First-principles data

compound & space group & system & functional & remark & result \\
\hline
interfacial Si dangling bond (C₃ back-bonds) at nitrided SiO2 on polar 4H-SiC & - & 0.7 Å into the 4H-SiC from interface 1, the Si face, (0001), of 4H-SiC against nitrided SiO2, total charge 0, reaction: Si-H + HF → Si-F + H2 & HISS & one path at one site in one model; the products have a lower arrangement; not checked against measurements & reverse barrier 2.77 eV; reaction energy (final less initial state) -0.88 eV \\
vacant O site with 2 N occupying 2 adjacent O sites, near the amorphous Al2O3/amorphous SiO2 interface & - & 1.2 Å into the amorphous Al2O3 from interface 1 & HSE06 & one site in one model & net spin moment (charge state -3) 1 μB; largest Hirshfeld spin of one atom, on Al (charge state -3) 0.29 μB \\
the reaction AlCl3* → AlCl2* + Cl* on Al-terminated θ-CuAl2(001) precovered with 2.2 hfac per nm² & - & 1.83 nm² cell, hfac: hexafluoroacetylacetonate & optB88-vdW//rev-vdW-DF2 & the same calculation in rev-vdW-DF2 missed its lab check on clean surfaces' barriers; the surface itself rearranges; counts from the reactant's rearranged layer; the search may have missed a lower arrangement of the layer & energy of the transition state relative to the gas-phase reactant -1.09 eV \\
amorphous Ga-Zn-O with Ga:Zn = 5:1 & - & Ga atom (bonded to 4 O at 1.81 to 1.91 Å), defect-free, quenched sample 7 & r²SCAN & such values missed their lab check; a learned potential made the glass & quadrupole coupling C_Q of ⁷¹Ga -22.9 MHz; field-gradient asymmetry η 0.34 \\
amorphous gallium zinc oxide (Ga:Zn = 1:5 in atomic ratio) with interstitial hydrogen & - & 150-atom sample no. 6 & HSE06 + transition-state theory with r2SCAN prefactors & a learned potential made the glass; the activation energy is too high, to judge by measurements & log10 of the diffusivity's Arrhenius prefactor in cm²/s (charge +1, 100 to 400 °C) -1.8 \\
c-boron nitride & - & substitutional Cr impurity at the B site (Cr(B)), net spin 2 μB at charge +1 and 3 μB at charge 0 & DD-r2SCAN & such values missed their lab check & emission width at 0 K (electron capture at charge +1) 0.54 eV; emission width at 0 K (hole capture at charge 0) 0.57 eV \\
hydroxylated α-cristobalite SiO2(101) (single silanols, 4.9 OH/nm²) & - & band of the Hf-O stretch of O bonded to Ge and Hf (mixed with the Ge-O stretch of O bonded to Ge and Hf; one mode per cell) at the reacting site after the step Ge-O-H* + HfCl4 → Ge-O-HfCl3* + HCl (earlier: GeCl4 binds at O-H and loses Cl as HCl, then H2O replaces the grafted group's Cl with OH, releasing HCl (three times)), 1.6 nm² cell & r2SCAN+rVV10 & such values missed their lab check in r2SCAN+rVV10; the product may have lower forms & harmonic wavenumber 538 cm-1; harmonic wavenumber with D in place of H 539 cm-1 \\
cubic ordered In0.75Al0.25As & P-43m & substitutional K impurity at the Al site (K(Al)), an ordered alloy & r2SCAN+rVV10 with HSE06 band edges & spin-orbit coupling matters here, and is left out; may be too deep; a charge may not be stable & transition level above valence band (+1/0) 0.10 eV; transition level below conduction band (+1/0) 0.93 eV \\
IrO2 & P42/mnm & Na migration by the vacancy mechanism, on Ir's site, paired with a vacancy of Ir & optB86b-vdW on r2SCAN geometries & not checked against measurements; a structure wasn't relaxed in its final electronic state; a saddle isn't fully relaxed; activation energies built on it missed their lab check & migration barrier (along [1-10]) 3.85 eV; upper bound on the migration barrier (within the (1-10) plane) 4.17 eV; upper bound on the migration barrier (in all three dimensions) 4.64 eV; top of the highest hop in which the guest moves (above the lowest guest-vacancy pair) 1.49 eV \\
N diffusion in bulk hcp Ti & - & - & RPBE & the same calculation in r2SCAN missed its lab check & activation energy including any defect formation 2.30 eV \\
bare Cu(111) & - & band of the C-H stretch of CH bonded to two C and Ru (5 modes per cell) at the reacting site after the step RuCp2 → Ru(C5H5)* + C5H5*, 0.9 nm² cell & r2SCAN+rVV10 & not checked against measurements; the product may have lower forms & infrared intensity (per cell, field normal to the surface) 1.7 km/mol \\
hexagonal vanadium aluminum carbide (V2AlC) & P63/mmc & vacancy-assisted Pt migration, on Al's site, paired with a vacancy of Al & optB86b-vdW on r2SCAN geometries & the same calculation in r2SCAN missed its lab check; diffusion in real samples may be far faster & activation energy of diffusion with equilibrium vacancies (against bulk Al) 3.80 eV \\
NiSi(010) slab with one Hf atom substituted at the Ni site 1.6 Å below its Ni/Si-terminated surface & - & axes b < a < c, Hf relaxes off the site & rev-vdW-DF2 & metastable, as a structure with a displaced host atom lies lower & height of Hf above the clean surface's top atoms -0.97 Å; displacement of Hf from the lattice site 0.81 Å; distance from Hf to the nearest Si 2.60 Å; distance from Hf to the nearest Ni 2.60 Å; Bader charge of Hf 1.31 e; largest displacement of a host atom 1.08 Å \\
cubic ruthenium aluminide (RuAl) & Pm-3m & random distribution of Ta on the Al sublattice, 6.1 per 100 lattice sites, or 12% of the Al sites & PBEsol & - & density of states at the Fermi level 0.73 states/(eV atom) \\
pristine (111) facet of Ag & - & ordered monolayer of the phosphonic acid C11H26NO3P (R-PO(OH)2 → RPO3H* + ½ H2, R = 11-aminoundecyl), 3.97 molecules per nm², 2 per cell & rev-vdW-DF2 & not checked against measurements & reaction energy per molecule (from the uncoated surface and the gas, negative if favourable) -2.05 eV; reaction energy per area (from the uncoated surface and the gas, negative if favourable) -8.1 eV/nm²; work function of the uncoated surface 4.80 eV \\
subsurface N migration toward the (111) surface of Mo & - & the most weakly bound atom of an adsorbed layer of 5.8 N atoms/nm² (3 per cell), with the others left on the surface, from its most stable site 2.15 to 4.3 Å deep to that up to 2.15 Å deep & rev-vdW-DF2 + harmonic transition-state theory & not checked against measurements & log10 of the rate constant in s⁻¹ (200 °C) -0.4; log10 of the rate constant in s⁻¹ (300 °C) 1.9; log10 of the rate constant in s⁻¹ (400 °C) 3.6 \\
short-circuited SrNbO3/KNbO3/SrNbO3 (001) capacitor with a tetragonal P4mm film and SrO-terminated electrodes & - & 17 cation planes thick, ending in NbO2, cubic perovskite SrNbO3 strained to fit the film, started as one domain, polarity named as it started & HSE06 band edges on the r2SCAN+rVV10 line-up & this method missed its lab check; the film split into two opposed domains, so its polarization and field are only means; sensitive to the k-mesh; carriers spilled into the film in r2SCAN+rVV10, so barriers and fields reflect a pinned band edge, not the interface; rough, as the potential in the film isn't linear & electron barrier (interface that the polarization points away from) -0.26 eV; electron barrier (interface that the polarization points toward) -0.16 eV; hole barrier (interface that the polarization points away from) 3.15 eV; hole barrier (interface that the polarization points toward) 3.04 eV \\
aqueous [Sn(C2H3N3)2(H2O)3]²⁺ & - & roughly square pyramidal, singlet, ligand bound by 2 ring N, protonated at ring N ×2; ligand, in any protonation state: 1,2,4-triazole & B3LYP-D4/C-PCM with no outer waters & - & O-H bond length of the most positive H 0.972 Å; zero-point energy 514.4 kJ/mol; coordination number of Sn 5 \\
AlN(10-10) terminated by Al–NH2 and N–H groups (one per surface Al and N, respectively) & - & reaction N-H* + Ti(NMe2)4 → N-Ti(NMe2)3* + HNMe2 (first ligand exchange), 0.93 nm² cell & RPBE//r2SCAN+rVV10 & r2SCAN+rVV10 missed its lab check on barriers; other bonds change too & activation barrier (from the adsorbed state) 1.31 eV; transition-state energy (relative to the separated reactants) 1.95 eV; reverse barrier (from an intermediate) 0.27 eV \\
a Ga vacancy near the interface of Al2SiO5 on GaN(0001) & - & 4.1 Å into the GaN from interface 2, the N face, (000-1), of GaN against Al2SiO5, at a site bonded to 4 N & r²SCAN & one site in one model; a metastable level in HSE06; the defect moves or rebonds away from this site; not converged with the cell's size; the same calculation in HSE06 missed its lab check & transition level above valence band of GaN (+3/+1) 0.32 eV; transition level above valence band of GaN (+2/+1) 0.21 eV \\
a free-standing (101) film of 6 cation layers cut from tetragonal (P42/nmc) Hf0.5Zr0.5O2 & - & indexed on a 3.6 × 3.6 × 5.2 Å cell, Hf and Zr in alternate planes, with 2 H2O taken up on each face, doped with 1 Sr for Hf and 1 O vacancy per 45 Å² cell, dopants in the outermost cation layer at the face with the higher vacuum level before doping & r2SCAN+rVV10 & not checked against measurements; sensitive to the arrangement of H & mean change on doping in the bond vectors of cation layer 1 (counted from the face with the higher vacuum level before doping) 0.42 Å; mean change on doping in the bond vectors of cation layer 2 (counted from the face with the higher vacuum level before doping) 0.18 Å; mean change on doping in the bond vectors of cation layer 3 (counted from the face with the higher vacuum level before doping) 0.06 Å; mean change on doping in the bond vectors of cation layer 4 (counted from the face with the higher vacuum level before doping) 0.02 Å; mean change on doping in the bond vectors of cation layer 5 (counted from the face with the higher vacuum level before doping) 0.00 Å; mean change on doping in the bond vectors of cation layer 6 (counted from the face with the higher vacuum level before doping) 0.00 Å \\
cubic hafnium monocarbide (HfC) & Fm-3m & substitutional Cd impurity at the Hf site (Cd(Hf)) & PBEsol on r2SCAN geometries & not checked against measurements & solution energy (against bulk Cd and bulk Hf) 7.31 eV \\
amorphous In-Ga-Zn oxide (In:Ga:Zn = 2:1:3) & - & O atom (bonded to 4 Zn; to 1 In and 3 Zn without the defect; 2.17 Å from the defect) at an O vacancy (charge +2; the missing O was bonded to 1 In and 3 Zn; nearest metals Zn at 1.9 Å, Zn at 2.1 Å, In at 2.5 Å, Zn at 2.6 Å and Zn at 3.1 Å) & HSE06 on r2SCAN geometries & such values missed their lab check; a learned potential made the glass & quadrupole coupling C_Q of ¹⁷O 3.32 MHz \\
gallium(III) nitride (GaN) & - & complex of interstitial N and interstitial N (N(i)–N(i)), charge +1, C1 symmetry, local vibrational mode: the 6th highest of 7, in a phonon gap & r²SCAN & its lab check passed, but had no case like this & harmonic wavenumber 372 cm-1; harmonic wavenumber (¹⁵N in place of ¹⁴N at both of the defect's N) 367 cm-1 \\